First-principles data

Calculations on TiI4 on clean TiN(100) (coverage 0.86 per nm², intact) with r2SCAN+rVV10 yield a shortest adsorbate–surface I–Ti distance of 2.89 angstrom, a shortest adsorbate–surface Ti–N distance of 1.99 angstrom and a largest change in I-Ti bond length on adsorption of 0.251 angstrom.